{"compound": "α-cristobalite SiO2(101) with 4.9 single silanols per nm²", "system": "etch step (*CH2)(*O)2SiF + HF(g) + NH3(g) → (*CH2)(*O)SiF2 + *OH + NH3(g) (HF breaking the Si-O back bond, with NH3 as the proton's relay; CH2 in place of one of the site's O neighbours), 1.63 nm² cell", "method": "HSE06-D3(BJ)//r²SCAN+rVV10", "remark": "r2SCAN+rVV10 missed its lab check on barriers; a higher saddle may lie on the way; a proton is already shared or passed in the adsorbed state", "activation barrier (from the adsorbed state) [eV]": 1.45}
{"compound": "H-Ge(100) surface (2×1, 1 H on each dimer atom)", "system": "etch step (*Ge)2(*GeH)Ge(NH2) + HF(g) → (*Ge)2GeF(NH2) + *GeH2 (HF breaking the Ge-Ge dimer bond), 1.28 nm² surface cell", "method": "rev-vdW-DF2//r²SCAN+rVV10", "remark": "r2SCAN+rVV10 missed its lab check on barriers; a higher saddle may lie on the way", "activation barrier (from the adsorbed state) [eV]": 1.41, "transition-state energy (relative to the separated reactants) [eV]": 0.66, "reverse barrier [eV]": 1.16}
{"compound": "β-Si₃N₄(0001) slab with 6.0 NH₂ and 6.0 NH surface sites per nm²", "system": "reaction N-H* + SiH3Cl → N-SiH3* + HCl (first ligand exchange), 1.50 nm² supercell", "method": "RPBE//r²SCAN+rVV10", "remark": "r2SCAN+rVV10 missed its lab check on barriers", "activation barrier (largest rise from a minimum to a saddle) [eV]": 0.68, "transition-state energy (relative to the separated reactants) [eV]": 1.03, "reverse barrier (from an intermediate) [eV]": 0.24, "overall barrier (largest rise from any state to a later one, desorption included) [eV]": 1.03}
{"compound": "Si(100)-2×1 slab with the dangling bond of every dimer atom saturated by one H", "system": "reaction Si-H* + Si(NMe2)4 → Si-Si(NMe2)3* + HNMe2 (ligand exchange on a hydrogen-ended surface), 1.18 nm² supercell", "method": "HSE06-D3(BJ)//r²SCAN+rVV10", "remark": "not checked against measurements; a higher saddle may lie on the way; the saddle covers only part of the step", "activation barrier (from the adsorbed state) [eV]": 1.79, "transition-state energy (relative to the separated reactants) [eV]": 1.09, "reverse barrier (from the adsorbed products) [eV]": 1.65, "overall barrier (largest rise from any state to a later one, desorption included) [eV]": 1.79}